[DFT (r2SCAN)] AlN (space group P63mc, No. 186), decohesion at a (10-10) layer of interstitial nitrogen atoms, wurtzite structure, 1.62 N per nm² or 1 per 4 primitive cells of the plane, neutral cell, cut between atomic planes 1.79 Å apart, with Al and N outermost on both sides: rigid separation energy (rigidly separated, far apart) = 5.999 J/m²
[scalar-relativistic r²SCAN] an isolated pair of neutral Mn and Y atoms, lowest electronic state found, spin-unrestricted: net number of unpaired spins (1.4 Å apart) = 0.00, net number of unpaired spins (1.5 Å apart) = 2, net number of unpaired spins (1.6 Å apart) = 2
[DFT (r2SCAN)] InGaZnO4 (space group P2/m, No. 10), magnesium–vacancy defect pair (Mg_Zn–V_O), with its cations ordered, on the O site with 3 In + 1 Zn neighbours at a mean 2.12 Å, net spin 1 μB at charge +1 and 0 μB at charge 0, in a metastable form at charge 0 (remark: one charge is never the lowest (negative U); the pair isn't bound at some charges; such values missed their lab check): emission width at 0 K (hole capture at charge 0) = 0.41 eV
[RPBE ΔSCF on r²SCAN+rVV10 geometries] bare C54-TiSi2(001), F atom (in F4W; bonded to W; one of 2 alike) of reacted WF6 (split into F4W (on Si and Ti), F (on Si and Ti) and F (on Ti)), coverage 0.64 per nm² (remark: not checked against measurements; the thin slab distorts; the surface is metastable, as it has a lower form; other products may be lower): core-level F 1s binding-energy shift (relative to F bonded to W in gaseous WF6, after adding the adsorbate-free surface's work function) = -4.96 eV
[HISS] V_C near the 4H-SiC/SiO2 interface, SiO2 on both polar faces, 3.8 Å into the 4H-SiC from interface 1, the Si face, (0001), of 4H-SiC against SiO2, at a site bonded to 4 Si, Fermi level at the VBM of 4H-SiC, against graphite (remark: one site in one model; not checked against measurements): formation energy (charge +2) = 1.56 eV, formation energy (charge +1) = 3.29 eV, formation energy (charge 0) = 5.24 eV, formation energy (charge -1) = 8.27 eV, formation energy (charge -2) = 11.30 eV
[r²SCAN-D4//ωB97X-D3(BJ)] insertion channel of the gas-phase SiCl2 + WF6 reaction leading to W(SiCl2F)F5 (remark: the same calculation in ωB97M-V missed its lab check on transition metals' reaction enthalpies): reaction enthalpy at 298 K = -117.2 kJ/mol
[r²SCAN + a Boltzmann size-effect model] Pt2Mo-type VNi2, (110) top surface, current in that plane and perpendicular to [1-10], single crystal with fully diffuse surfaces (remark: not checked against measurements; its bulk resistivity comes from a calculation that missed its lab check): thin-film resistivity at 295 K (5 nm thick) = 71.2 μΩ cm, thin-film resistivity at 295 K (10 nm thick) = 57.3 μΩ cm, thin-film resistivity at 295 K (20 nm thick) = 49.9 μΩ cm
[r²SCAN-D4//ωB97X-D3(BJ)] gas-phase dissociative ionization e⁻ + BCl3(OMe2) → BCl3⁺ + Me2O + 2 e⁻ (remark: not checked against measurements): thermochemical threshold energy at 0 K = 11.60 eV